Task: estimate the r²SCAN+rVV10 with HSE06 band edges result for ML BiOI contacted by Sc (0001) (remark: this method failed a lab check: a barrier's change between two contacts, against spectra).
Answer: E$_F$ − E$_v$ at the interface 2.801 eV

Q: What does r2SCAN give for Al on In2AsP(001)?
A: The interfacial energy σ is 0.49 J/m^2.

Task: estimate the r2SCAN result for crystalline MgTa on amorphous HfSiO4 with 2 O/nm² between them (remark: a learned potential made the glass).
Answer: metal work function after separation from the dielectric 3.641 eV and W$_{sep}$ (unrelaxed) 2.332 J/m^2

Q: What does r²SCAN+rVV10 give for ML α-In$_2$Se$_3$ (octahedral In down) contacted by Al (100) (remark: the sheet didn't stay whole)?
A: The W$_{ad}$ (unrelaxed) is 3.783 J/m^2, the interlayer spacing at the contact is 1.82 Å, the work function Φ of the contact is 4.347 eV and the vacuum level shift on adding the 2D layer is 0.137 eV.

Task: estimate the r²SCAN with HSE06 band edges result for the Si (111)/Mo interface.
Answer: E$_c$ − E$_F$ at the interface 0.46 eV and E$_F$ − E$_v$ at the interface 0.65 eV
When Mo on Si is measured, the Schottky barrier for electrons is 0.69 eV (300 K, n-type; average where reported values spread) and the Schottky barrier for holes is 0.42 eV (p-type).

Q: What does r²SCAN with HSE06 band edges give for ZrC on diamond(111) (remark: this method failed its lab check)?
A: The E$_c$ − E$_F$ at the interface is 4.13 eV and the E$_F$ − E$_v$ at the interface is 1.16 eV.

Q: What does r²SCAN+rVV10 give for a film of Pd (100) on CrSb (10-10)?
A: The interfacial work of separation is 3.11 J/m^2, the shortest interatomic distance across the interface is 2.51 Å and the contact potential difference Φ(film) − Φ(substrate) is 0.15 eV.

Task: estimate the r²SCAN+rVV10 result for Pnma YF3(101) on Fd-3m Ge(111).
Answer: interfacial work of separation 0.61 J/m^2, shortest interatomic distance across the interface 1.89 Å and interface dipole potential -0.69 eV

Task: estimate the r2SCAN result for Yb3Ge5 on c-BN(001).
Answer: interfacial energy σ 3.99 J/m^2

Task: estimate the r²SCAN+rVV10 with HSE06 band edges result for the tetragonal GeO$_2$ (100)/orthorhombic perovskite BaTiO$_3$ (100) heterojunction.
Answer: VBO (film − the substrate) -0.84 eV and CBO (film − the substrate) -0.60 eV

Task: estimate the r²SCAN+rVV10 result for a film of PrB$_6$ (111) on B$_6$As (0001) (remark: this method failed a lab check: work of separation).
Answer: interfacial work of separation 2.28 J/m^2

Q: What does r2SCAN give for C49-TiSi$_2$(021)/Si(110) interface with interstitial Cl (at a coverage of 1.19 × 10¹⁴ atoms cm⁻²) (remark: another sort of site lies lower; an idealized interface; this method failed its lab check)?
A: The electron barrier height is 0.29 eV and the hole barrier height is 0.49 eV.